Computed values

| Crystal | Space group | Theory | Remark | Result |
|---|---|---|---|---|
| B24O48Sc7Ta | No. 1 | DFT (r2SCAN) | the magnetic order is undecided | magnetic moment 0.03 μB/atom |
| Ga2HfO5 | No. 63 | DFT (r2SCAN) | - | calculated band gap 4.17 eV |